Computed values

We ran GGA-PBEsol on AgGaSeS (space group #24) and found that its energy of formation is -0.5 eV per atom. When the (001) surface plane of KMnS₂ (space group #15) (slab thickness = 12.2 Å) is calculated with RPBE+U, the net moment is 1.0 μB per atom.